{"compound": "CaMgO2", "space_group": "No. 59", "method": "derived from r²SCAN and from AFQMC on cohesion (with the RPA's size correction)", "AFQMC cohesive energy density [eV/Å³]": 0.454}
{"compound": "CaMg3O4", "space_group": "No. 65", "method": "derived from r²SCAN and from AFQMC on cohesion (with the RPA's size correction)", "AFQMC cohesive energy density [eV/Å³]": 0.495}
{"compound": "B6O", "space_group": "No. 166", "method": "derived from r²SCAN and from AFQMC on cohesion (with the RPA's size correction)", "AFQMC cohesive energy density [eV/Å³]": 0.859}